DFT results

We ran r2SCAN, from the Fermi surface on LuNiAl2 [Cmcm] and found that its mean plasma frequency is 4.19 eV.
When Hf3TaC4 [R-3m] is calculated with r2SCAN, from the Fermi surface, the mean plasma frequency is 4.90 eV.